First-principles data

Task: estimate the rev-vdW-DF2 result for the surface reaction CHNC(CH3)NC* + O* ⟶ CNC(CH3)NC* + OH* on the Ru(10-15) slab.
Answer: length of the breaking C-H bond in the transition state 1.42 Å, TS H···O distance (bond formation) 1.35 Å, magnitude of the TS imaginary frequency with the slab atoms held fixed 1533 cm⁻¹, net adsorbate charge at the transition state from Bader analysis -1.69 e and E_ZPE(TS) − E_ZPE(IS) -0.16 eV

Task: estimate the r²SCAN result for Ta at a Σ = 7 (321)[-111] symmetric tilt boundary in BCC Mo (solute coverage of one atom per 0.93 nm²) (remark: this method missed its lab check).
Answer: impurity segregation energy from substitutional solution in bulk molybdenum, energetically most favourable site (negative if bound) -0.16 eV

Task: estimate the HISS + transition-state theory with a kT/h prefactor result for vacant O site near the boundary between non-crystalline SiO2 and non-crystalline InGaZnO4 (model 2) (2.1 Å into the amorphous InGaZnO4 from interface 2, total charge +1, reaction: H in the O vacancy → the vacancy + H on a nearby anion) (remark: one path at one site in one model; an end point may not be fully relaxed; may include a change elsewhere in the stack; the end differs between HSE06 and r2SCAN; not checked against measurements).
Answer: log10 of the reverse-reaction rate per second with zero-point vibrational energy correction, 125 °C -7.3 and log10 of the reverse-reaction rate per second with zero-point vibrational energy correction, 400 °C 1.2

Task: estimate the scalar-relativistic r²SCAN result for a two-atom system of uncharged Ga and Te in free space (lowest electronic state found, head-on collision, vs. center-of-mass energy) (remark: not checked against measurements).
Answer: minimum interatomic separation R_min in a collision at 1000 eV 0.648 Å and minimum interatomic separation R_min in a collision at 3000 eV 0.4625 Å